First-principles data

HSE06@PBE run on C6NH6Br3 in P21/m, -3% biaxial strain in the (001) plane finished: computed Eg = 4.44 eV
DFT (LDA) run on cubic MgAuSb in F-43m finished: near-Fermi-level density of states (DOS, window half-width ≈ 0.2 eV) = 0.176 states/eV per atom, mean carrier speed at the Fermi energy = 7.020 10⁵ m/s
PET-OMat-S (machine-learned potential) run on orthorhombic Co5Al6 in Immm finished: atomic volume = 12.5 Å³ per atom
r²SCAN+D4 run on orthorhombic ordered Mg0.25Cd0.75O in Cmmm, P2/m atomic arrangement finished: atomic volume = 12.1 Å³ per atom
DFT (r2SCAN) run on orthorhombic TiNiSi in Pnma, +3.6% [010]/[001] shear strain finished: mean nearest-neighbour (NN) spacing = 2.364 Å, shortest Ti nearest-neighbour distance = 2.559 Å, first-shell Ti bond distance (max.) = 2.928 Å
vdW-DF-C09 run on orthorhombic Hf4CoNi3Si4 in Pmm2 (remark: doubtful: it includes the strain energy of another functional's geometry) finished: E_form = -0.44 eV per atom
DFT (PBEsol) run on NaLaZr2O6 in R3, on the lattice of NaLaTi2O6 finished: Debye temperature ΘD from the average sound velocity = 400.8 K
DFT (PBEsol) run on monoclinic PdCo6 in C2/m finished: near-Fermi-level density of states (DOS, window half-width ≈ 0.2 eV) = 0.976 states/eV per atom, spin polarization around the Fermi energy = -70.27 %, largest atomic spin magnetic moment = 1.669 μ_B
DFT (LDA) run on tetragonal ScO2 in P42/mnm finished: near-Fermi-level density of states (DOS, window half-width ≈ 0.2 eV) = 1.315 states/eV per atom, energy relative to the C2/m phase = 485.2 meV atom⁻¹
r²SCAN+rVV10 run on monoclinic Sn4Se3SC4N4F4 in Pm, +1.5% (001) biaxial strain finished: first-shell F bond distance (max.) = 2.574 Å, strain perpendicular to the (001) plane = -2.097 %
DFT (PBEsol) run on ScRhIn5 in P4/mmm finished: c33 = 133.9 GPa, c44 = 33.20 GPa, VRH Poisson's ratio = 0.319, polycrystalline longitudinal sound velocity = 4.032 km/s, polycrystalline transverse sound velocity = 2.077 km/s, Debye temperature ΘD from the average sound velocity = 249.7 K
vdW-DF-C09 run on Re2MoSe2Te4 in P3m1 finished: net spin moment = 0.08 μB per atom
hybrid DFT (HSE06) run on monoclinic K2AgMnBr6 in C2/m, magnetic moments reversed on every other (001) plane finished: computed Eg = 0.57 eV
r²SCAN+D3(BJ) run on rhombohedral Ga2SSe2 in R3m finished: computed Eg = 0.00 eV
DFT (PBEsol) run on rhombohedral Ru3PtAl4 in R-3m finished: atomic volume = 13.3 Å³ per atom
PBEsol+DMFT run on rhombohedral KTcCl6 in R-3m, +2.25% [1-100]/[11-20] shear strain finished: largest screened d-shell local moment in the paramagnetic phase = 1.817 μ_B, largest instantaneous d-shell magnetic moment = 2.363 μ_B, mass enhancement m*/m = 2.696
DFT (PBEsol) run on tetragonal SrCaMgSi7 in P-4m2, fixed SrCaMgGa7 cell finished: computed Eg = 0.00 eV
PET-OMAD-S (machine-learned potential) run on In2Se3S2 in Cm finished: E_form = -0.34 eV per atom
HSE12 run on Na2BrI in R-3m finished: computed Eg = 4.67 eV
SevenNet-l3i5 (machine-learned potential) run on monoclinic Pt7NiGe4 in C2/m finished: atomic volume = 15.4 Å³ per atom
PET-MAD-S 1.6 (machine-learned potential) run on monoclinic In3GaAl2Sb5P in Cm (remark: without LO-TO splitting) finished: highest-frequency Γ mode without LO–TO splitting = 391 cm^-1
optPBE-vdW run on monoclinic ordered Zr0.5Ti0.5Se2 in P2/m (remark: doubtful: it includes the strain energy of another functional's geometry) finished: E_form = -1.25 eV per atom
vdW-DF-C09 run on monoclinic ZrPt2Se6 in C2/m, +2.4% (001) biaxial strain finished: computed Eg = 0.42 eV
SevenNet-l3i5 (machine-learned potential) run on tetragonal TiCrIr6 in P4/mmm finished: E_form = -0.47 eV per atom